Mg2Ir2Al (space group Immm) by r2SCAN -> mean Bader basin volume (Mg) 5.8 Å³, mean Bader basin volume (Ir) 32.7 Å³, mean Bader basin volume (Al) 7.0 Å³